Simulation summary

When FeCu₈ in I4/mmm is calculated with DFT-PBEsol, the volume per atom is 11.4 Å3/atom.
We ran DFT-PBEsol on Ca₂Ag₂Bi₂Se₃S₃ in Pm (in the Sr₂Ag₂Bi₂Se₃S₃ lattice) and found that its CBM effective mass is 0.28 m0.
When KBeP in P6₃/mmc is calculated with DFT (r2SCAN), the CBM effective mass is 0.44 m0.
When Ta₄OsFe₃ in P4/mmm is calculated with DFT-PBEsol, the volume per atom is 14.5 Å3/atom.
We ran SG4 on KNbSe₂ in P6₃/mmc and found that its calculated E_g (direct) is 1.260 eV.
We ran DFT-PBEsol on In₃Ga₂AsSb₄ in R3m (under biaxial strain of -0.5% in the (0001) plane) and found that its D(E) averaged from about 0.2 eV below to about 0.2 eV above E_F is 0.039 states/eV per atom, its strain energy is 0.511 meV per atom and its average in-plane stress (tensile positive) is -0.500 GPa.
When Cd₃Cu₂O₅ in Immm is calculated with DFT-PBEsol, the volume per atom is 11.8 Å3/atom.
When Sn₄Hg₂S₃Te₃ in Pm (at 2 gigapascals) is calculated with hybrid DFT (HSE06), the distance from mercury to the furthest atom in its first coordination sphere is 2.491 Å and the volume change is -4.502 %.
When Sc4IrAu2Zn in R-3m is calculated with DFT-PBEsol, the volume per atom is 18.1 Å3/atom.
When an ultrathin sheet of B₂NSb is calculated with DFT (r2SCAN), the mean NN distance is 1.653 Å, the separation of the outermost nuclei along the surface normal is 2.795 Å, the lattice parameter a is 5.072 Å, the lattice constant b is 5.297 Å and the mean bond length between the Sb site and its 3 nearest neighbours is 2.244 Å.
When Zr₃W₂ in I4/mmm (+1.6% axial strain in the [001] direction) is calculated with DFT (LDA), the D(E) averaged from about 0.2 eV below to about 0.2 eV above E_F is 1.441 states/eV per atom, the strain energy is 1.431 meV per atom and the longitudinal stress in uniaxial tension (+) or compression (−) is 1.662 GPa.
When MnWP2 in P63/mmc is calculated with PBEsol+DMFT, the largest local d moment surviving at long times in the paramagnet is 1.338 Bohr magnetons, the max. d-shell μ_inst is 2.252 Bohr magnetons and the mass enhancement m*/m is 3.059.